First-principles data

Within GW (G0W0@PBE), rhombohedral ordered GeHf$_{0.5}$Zr$_{0.5}$O$_{3}$ (R3m, No. 160) is found to have a theoretical smallest valence-to-conduction band gap at the same k-point of 4.852 eV.

Within HSE06, Cd4Se3Te (P3m1) (-1.5% uniaxial strain along [0001]) is found to have a theoretical smallest valence-to-conduction band gap at the same k-point of 1.040 eV.

trigonal ordered W$_{0.5}$Mo$_{0.5}$S$_{2}$ (P-3m1, No. 164) (+1% biaxial strain in the (0001) plane, other dimensions held) was studied in LDA, where its theoretical smallest valence-to-conduction band gap at the same k-point equals 1.410 eV. As measured, unstrained W0.5Mo0.5S2 (alloy, P63/mmc) has a smallest direct gap of 1.86 eV (300 K, A exciton transition energy, exciton binding not added).

monoclinic ordered Si$_{0.75}$Ge$_{0.25}$O$_{2}$ (C2/m, No. 12) was studied in PBE0@PBE, where its theoretical smallest valence-to-conduction band gap at the same k-point equals 6.780 eV.

titanite (calcium titanium silicate) (C2/c, No. 15) (+1.5% biaxial strain in the (100) plane) was studied in PBEsol, where its theoretical smallest valence-to-conduction band gap at the same k-point equals 3.090 eV.

Within GLLB-SC, tetragonal ordered PbHf$_{0.5}$Ti$_{0.5}$O$_{3}$ (I4/m, No. 87) (+0.8% biaxial strain in the (001) plane) is found to have a theoretical smallest valence-to-conduction band gap at the same k-point of 4.024 eV.

rhombohedral ordered Sc$_{0.5}$Ga$_{0.5}$N (R-3m, No. 166) was studied in PBEsol, where its theoretical smallest valence-to-conduction band gap at the same k-point equals 2.824 eV.

orthorhombic YScAlN$_{3}$ (Imm2, No. 44) was studied in rSCAN, where its theoretical smallest valence-to-conduction band gap at the same k-point equals 1.541 eV.

Within HSE06@PBE, monoclinic PbMg$_{5}$S$_{3}$Se$_{3}$ (Cm, No. 8) (at 2 GPa) is found to have a theoretical smallest valence-to-conduction band gap at the same k-point of 3.158 eV.

rhombohedral InSc$_{3}$O$_{6}$ (R3, No. 146) (-2% biaxial strain in the (0001) plane) was studied in mBJ, where its theoretical smallest valence-to-conduction band gap at the same k-point equals 5.729 eV.

Within PBEsol0, hexagonal AlBN$_{2}$ (P-6m2, No. 187) is found to have a theoretical smallest valence-to-conduction band gap at the same k-point of 4.261 eV.

trigonal LaYO$_{3}$ (lanthanum yttrium oxide) (P3m1, No. 156) was studied in r²SCAN, where its theoretical smallest valence-to-conduction band gap at the same k-point equals 4.885 eV.

monoclinic ZrPtS$_{4}$ (P2/m, No. 10) was studied in GW (G0W0@PBE), where its theoretical smallest valence-to-conduction band gap at the same k-point equals 1.359 eV.

trigonal Mg$_{3}$SeTe$_{2}$ (P3m1, No. 156) (+1% biaxial strain in the (0001) plane) was studied in HSE06@PBE, where its theoretical smallest valence-to-conduction band gap at the same k-point equals 2.686 eV.

trigonal Ca$_{3}$O$_{2}$Se (P-3m1, No. 164) was studied in HSEsol, where its theoretical smallest valence-to-conduction band gap at the same k-point equals 2.514 eV.

orthorhombic ordered Ga$_{0.5}$Al$_{0.5}$N (Pmn2$_{1}$, No. 31) (-1.2% uniaxial strain along [100]) was studied in HSE06@PBE, where its theoretical smallest valence-to-conduction band gap at the same k-point equals 4.010 eV.